{"formula": "bare Al(111) substrate", "case": "ordered monolayer of the thiol C11H25NS (R-SH → RS* + ½ H2, R = 11-aminoundecyl), 4.84 molecules/nm², 1 per cell", "xc": "BEEF-vdW on rev-vdW-DF2 geometries", "remark": "not checked against measurements; a thicker slab binds a little more weakly", "monolayer formation energy per molecule from the uncoated substrate and the vapor (negative values favorable) [eV]": -1.65}
{"formula": "non-crystalline HfO2 carrying 6.7 fluorine atoms per nm² of surface", "case": "F atom (bonded to Xe, and to Hf of the surface) of intact adsorbed XeF2, areal coverage of 0.84 per square nanometer", "xc": "r²SCAN on r²SCAN+rVV10 geometries", "remark": "one small patch, and a learned potential made the glass; the surface is metastable, as it has a lower form; at best metastable, as a reacted form is lower; less sure, as electrons probably drifted into a level that the hole pulls down", "atoms-in-molecules (AIM) charge on F with the core vacancy present and its charge counted [e]": 0.00, "core-hole-induced increase in the adsorbate's Bader electron count (overestimates CT)": 0.22}
{"formula": "a Si vacancy near the interface of HfO2/SiO2 on Si(001)", "case": "3.0 Å into the Si from interface 1, the upper (001) face of Si against SiO2", "xc": "HISS", "remark": "one site in one model; shallow levels aren't counted; a nearby site is lower; a lower state of another sort isn't counted", "stable charge state q for E_F = E_V (Si) [e]": 1, "q(E_F = E_C), Si [e]": -1}
{"formula": "amorphous SiOCN network in which 11% of the atoms are hydrogen (simulation cell Si40O40N18C10H14)", "case": "reaction Si-N + HBr → Si-Br + H-N of one molecule with one Si-N bond, at one 1.69 Å bond picked for a low transition state, with the attacked Si bonded to 2 O and 2 N, and the leaving N to 1 H and 2 Si at angles of 117° and 135° to the bond, in the product", "xc": "r²SCAN+rVV10", "remark": "the glass is a bond-switching model; the attacked bond doesn't fully break", "d(Si–N) between the attacked and leaving atoms [Å]": 1.91, "Si–Br_mol distance at the attacked Si [Å]": 2.26, "interatomic distance between the reacting molecule's Br and the migrating H [Å]": 3.94, "distance between the leaving-group nitrogen and the transferring hydrogen [Å]": 1.02}
{"formula": "B substituting for Si at the Σ3 (111)[1-10] symmetric tilt grain boundary in diamond-cubic Si", "case": "substituting on the most compressed Si site, charge 0, one solute atom per 1.16 nm²", "xc": "DFT-r2SCAN", "remark": "not checked against measurements; a carrier is delocalized, so it depends on the cell's size", "segregation energy ΔE_seg from a bulk Si substitutional site (negative if bound) [eV]": 0.00}
{"formula": "the reactant complex of the gas-phase protolysis Ta(CH3O)Cl4 + CH3OH → Ta(CH3O)2Cl3 + HCl", "case": "singlet", "xc": "PBE0-D3(BJ)//ωB97X-D3(BJ)", "remark": "not checked against measurements", "enthalpy change from the free reactants at 298 K [kJ/mol]": -86.8}
{"formula": "amorphous Si3N4 functionalized with NH2 (4.3/nm²) and NH (4.3/nm²)", "case": "etch step (*N)SiF3 + HF(g) + NH3(g) → *NH + NH3(g) + SiF4(g) (HF breaking the last Si-N back bond, with NH3 as the proton's relay; once the site has reacted with 2 HF), initial coordination shell of the reacting Si: 3 F at 1.57, 1.58 and 1.59 Å plus 1 N at 1.68 Å, scissile bond 1.68 Å, supercell area 1.16 nm²", "xc": "r²SCAN+rVV10", "remark": "its edge-sharing tetrahedra may be unusually reactive; one patch of a glass that a learned potential made; one site of one small amorphous model; the reference surface relaxed to a lower form; the surface is metastable, as it has a lower form", "E_HOMO of the reacted slab (E_vac = 0, any gas product removed) [eV]": -4.79, "slab LUMO energy vs. vacuum after reaction, with any gas-phase product removed [eV]": -0.76, "Δμ_⊥ per cell (outward positive, post-step minus pre-step surface, any gas product gone) [e Å]": 0.19}
{"formula": "cassiterite (tin dioxide)", "case": "Ni-on-Sn substitution (Ni(Sn)), most stable configuration of each charge state", "xc": "DFT-r2SCAN", "remark": "the supercell may bias an open shell's anisotropy; not checked against measurements", "rate of change of the formation energy with equibiaxial tensile strain in (001), charge -2, Fermi level at the top of the valence band [meV/%]": -31, "rate of change of formation energy with axial tensile strain, stress applied along [100] only, charge -2, electron chemical potential at the valence band maximum [meV/%]": -6}
{"formula": "amorphous InGaZnO_x (In/Ga/Zn molar ratio 1/2/1)", "case": "O atom (bonded to 2 Ga and 1 Zn; to 1 In, 2 Ga and 1 Zn without the defect; 2.84 Å from the defect) at interstitial H (charge +1; as a hydroxyl; nearest metals Ga at 2.5 Å, Zn at 2.5 Å, Zn at 2.6 Å, In at 2.8 Å and Ga at 3.0 Å)", "xc": "LAK on r²SCAN geometries", "remark": "such values missed their lab check; a learned potential made the glass", "C_Q(¹⁷O) [MHz]": 3.77}
{"formula": "aluminum nitride (AlN)", "case": "Mo-on-Al substitution (Mo(Al)), q = -1, S = 4/2, n_def = 1×10²⁰ cm⁻³, without phonon–carrier scattering, orientational average", "xc": "PBEsol (partly with r²SCAN force constants) + T-matrix and Boltzmann transport", "remark": "the same calculation in r2SCAN missed its lab check on dopants that give free carriers; the defect's scattering is probably a little low; leaves out scattering by the defect's spin or reorientation; rough, as an atom is too loosely held to be harmonic; rough, as its distortion may be an artifact of one k-point", "lattice thermal conductivity (T = 300 K, boundary mean free path Λ_b = 20 nm) [W/mK]": 26.4, "lattice thermal conductivity (T = 300 K, boundary mean free path Λ_b = 100 nm) [W/mK]": 50.7, "lattice thermal conductivity (T = 300 K, boundary mean free path Λ_b = 1000 nm) [W/mK]": 72.1}
{"formula": "baddeleyite (zirconia)", "case": "Mn-on-Zr substitution (Mn(Zr)), charge -1, spin 2, about C1 symmetry, nucleus: O with 2 Zr at 2.00 to 2.08 Å and 1 Mn at 2.18 Å, 2.18 Å from the atom with the most spin", "xc": "r²SCAN on HSE06 geometries", "remark": "in a test radical the isotropic part was over 25% off the all-electron value", "isotropic ¹⁷O hyperfine constant A_iso [MHz]": -14.7, "¹⁷O anisotropic hfi parameter (A∥ − a)/2 [MHz]": -1.94}
{"formula": "a-InGaZnO4 (6.9 OH/nm²)", "case": "band of the bend of OH bonded to Ga (one mode per cell) at the reacting site before the step O-SiH2(NHtBu)* + H2O → O-SiH2(OH)* + tBuNH2 (earlier: SiH2(NHtBu)2 binds at O-H and loses NHtBu as tBuNH2), A_cell = 1.2 nm²", "xc": "rev-vdW-DF2", "remark": "not checked against measurements; one small patch, and a learned potential made the glass", "IR intensity per cell with the field normal to the surface [km/mol]": 1.4}
{"formula": "zircon-type ZrSiO4", "case": "F-on-O substitution next to a La-on-Zr substitution (F(O)–La(Zr)), charge -1, spin 1/2, about Cs symmetry, nucleus: La with 7 O at 2.31 to 2.48 Å and 1 F at 2.54 Å, part of the defect, 3.78 Å from the atom with the most spin", "xc": "DD-PBE0 on HSE06 geometries", "remark": "hardly checked against measurements for such a metal; this charge is never the stable one; the isotropic part lacks core polarization", "A_iso(¹³⁹La) [MHz]": -0.32, "anisotropic HF constant b of ¹³⁹La (defined by A∥ = a + 2b) [MHz]": 0.25}
{"formula": "hexagonal lanthanum oxide", "case": "Zn-on-La substitution (Zn(La)), charge +2, spin 3/2, about C3v symmetry, nucleus: La with 7 O at 2.32 to 2.78 Å, 5.33 Å from the atom with the most spin, mean of 3 alike", "xc": "DD-PBE0 on HSE06 geometries", "remark": "a lower, rearranged state exists; the ground state is unsure; the isotropic part lacks core polarization", "A_iso(¹³⁹La) [MHz]": 1.03, "anisotropic HF constant b of ¹³⁹La (defined by A∥ = a + 2b) [MHz]": 0.48}
{"formula": "amorphous Ga-Zn oxide (Ga:Zn = 5:1)", "case": "O atom (bonded to 3 Ga; 3.74 Å from the defect) at interstitial H (charge +1; as a hydroxyl; nearest metals Ga at 2.4 Å, Ga at 2.4 Å, Ga at 2.5 Å, Ga at 2.9 Å and Zn at 3.1 Å)", "xc": "DFT-r2SCAN", "remark": "not checked against measurements; a learned potential made the glass; without the cell's charged background, about 0.2 eV higher per unit of positive charge; with the core hole its sign may differ", "O 1s BE shift (initial state only) vs. mean O BE of the defect-free film [eV]": 0.55, "initial-state O 1s core-level binding energy shift relative to the same atom in the defect-free structure [eV]": 0.09}
{"formula": "cubic ordered In0.25Al0.75As", "sg": "P-43m", "case": "Rh-on-In substitution (Rh(In)), chemically ordered alloy", "xc": "DFT-HSE06", "shortest Rh–As bond length, q = +2 [Å]": 2.38, "rhodium displacement from the lattice site in the +2 charge state [Å]": 0.03, "shortest Rh–As bond length, q = +1 [Å]": 2.40, "rhodium displacement from the lattice site in the +1 charge state [Å]": 0.08, "shortest Rh–As bond length, q = 0 [Å]": 2.43, "rhodium displacement from the lattice site in the 0 charge state [Å]": 0.01}